Computed values

[DFT-r2SCAN] alpha-alumina, nitrogen dopant on an oxygen site neighboring a calcium dopant on an aluminum site, in its lowest form at each charge (remark: the supercell may bias an open shell's anisotropy; not checked against measurements): minimum principal component of the elastic dipole tensor, charge state -1, Fermi level at the valence band maximum (positive for expansion) = 12.9 eV, intermediate principal double-force moment of the defect (elastic dipole, positive = expansive), charge -1, Fermi level at the top of the valence band = 29.2 eV, most positive principal value of the elastic dipole tensor for charge state -1, Fermi level pinned at the VBM (positive for an expansive defect) = 30.3 eV
[DD-r²SCAN] 4H-SiC (P63mc), Mg on Si's site next to a vacancy of C, in its lowest form at each charge (remark: not checked against measurements): minimum principal component of the elastic dipole tensor, charge state +1, Fermi level at the valence band maximum (positive for expansion) = 2.3 eV, intermediate principal double-force moment of the defect (elastic dipole, positive = expansive), charge +1, Fermi level at the top of the valence band = 6.9 eV, most positive principal value of the elastic dipole tensor for charge state +1, Fermi level pinned at the VBM (positive for an expansive defect) = 9.5 eV
[DFT-HSE06] magnesium oxide, scandium dopant on a magnesium site neighboring a gallium dopant on a magnesium site, in its lowest form at each charge (remark: the supercell may bias an open shell's anisotropy; not checked against measurements): minimum principal component of the elastic dipole tensor, charge state -1, Fermi level at the valence band maximum (positive for expansion) = 15.3 eV, intermediate principal double-force moment of the defect (elastic dipole, positive = expansive), charge -1, Fermi level at the top of the valence band = 21.7 eV, most positive principal value of the elastic dipole tensor for charge state -1, Fermi level pinned at the VBM (positive for an expansive defect) = 23.1 eV
[DFT-r2SCAN] wurtzite AlN (P63mc), Ti on Al's site next to Zr on Al's site, in its lowest form at each charge (remark: not checked against measurements): lowest principal elastic dipole moment at charge 0 (positive sign: defect expands the lattice) = 5.7 eV, middle principal value of the elastic dipole tensor P_ij at q = 0 (positive = expands the crystal) = 23.5 eV, largest principal value of the elastic dipole tensor in charge state 0 (positive for lattice expansion) = 24.1 eV
[DD-r²SCAN] hafnium oxide (Pca21), yttrium dopant on a hafnium site neighboring a tantalum dopant on a hafnium site, in its lowest form at each charge (remark: the supercell may bias an open shell's anisotropy; not checked against measurements): minimum principal component of the elastic dipole tensor, charge state -1, Fermi level at the valence band maximum (positive for expansion) = 4.9 eV, intermediate principal double-force moment of the defect (elastic dipole, positive = expansive), charge -1, Fermi level at the top of the valence band = 10.4 eV, most positive principal value of the elastic dipole tensor for charge state -1, Fermi level pinned at the VBM (positive for an expansive defect) = 12.4 eV
[DD-r²SCAN] silicon, substitutional selenium dopant neighboring a substitutional antimony dopant, in its lowest form at each charge (remark: the pair may not be bound): minimum principal component of the elastic dipole tensor, charge state +2, Fermi level at the valence band maximum (positive for expansion) = 8.9 eV, intermediate principal double-force moment of the defect (elastic dipole, positive = expansive), charge +2, Fermi level at the top of the valence band = 8.9 eV, most positive principal value of the elastic dipole tensor for charge state +2, Fermi level pinned at the VBM (positive for an expansive defect) = 16.1 eV
[DD-r²SCAN] gallium nitride, vacant gallium site neighboring a tin dopant on a gallium site, in its lowest form at each charge (remark: not checked against measurements): minimum principal component of the elastic dipole tensor, charge state -2, Fermi level at the valence band maximum (positive for expansion) = 9.7 eV, intermediate principal double-force moment of the defect (elastic dipole, positive = expansive), charge -2, Fermi level at the top of the valence band = 11.6 eV, most positive principal value of the elastic dipole tensor for charge state -2, Fermi level pinned at the VBM (positive for an expansive defect) = 12.9 eV
[DFT-HSE06] germanium, substitutional antimony dopant neighboring a substitutional arsenic dopant, in its lowest form at each charge: lowest principal elastic dipole moment at charge 0 (positive sign: defect expands the lattice) = 4.0 eV, middle principal value of the elastic dipole tensor P_ij at q = 0 (positive = expands the crystal) = 4.0 eV, largest principal value of the elastic dipole tensor in charge state 0 (positive for lattice expansion) = 10.0 eV
[DD-r²SCAN] alpha-quartz SiO2 (P3221), S on O's site next to a vacancy of Si, in its lowest form at each charge (remark: not checked against measurements): minimum principal component of the elastic dipole tensor, charge state +2, Fermi level at the valence band maximum (positive for expansion) = -5.9 eV, intermediate principal double-force moment of the defect (elastic dipole, positive = expansive), charge +2, Fermi level at the top of the valence band = -1.9 eV, most positive principal value of the elastic dipole tensor for charge state +2, Fermi level pinned at the VBM (positive for an expansive defect) = 3.6 eV